The ligand transfer F* + AlCl(CH3)2 → CH3* + AlFCl(CH3), which hands CH3 to a top Zn atom (originally bonded to 4 F and 1 O; already with 1 CH3 in place of as many F; already 4.5 Å from its original site) on F-terminated wurtzite ZnO(10-10) with 11.9 F/nm² (1.34 nm² cell) was studied in r2SCAN+rVV10 (remark: the surface is metastable, as it has a lower form), where its length of the new C-Zn bond in the product equals 2.18 Å.